PET-OMAD-S (machine-learned potential) predicts that monoclinic Pb3ZnTe4 in C2/m (remark: without LO-TO splitting) has a highest zone-center phonon frequency of 116 cm⁻¹.

GAM gives Na2TlNbO4 in I-42m (remark: without LO-TO splitting) a highest zone-center phonon frequency of 767 cm⁻¹.

EAM (force field) predicts that tetragonal Ti3Au in P4/mmm (under biaxial strain of +2% in the (001) plane) (remark: doubtful: it relaxed to a cell whose proportions differ from the given one's by over 8%; without LO-TO splitting) has a highest zone-center phonon frequency of 257 cm⁻¹.

DFT-PBEsol predicts that monoclinic Cd6SeS3Te2 in C2 (under +2.4% shear between [100] and [010]) (remark: without LO-TO splitting) has a highest zone-center phonon frequency of 266 cm⁻¹.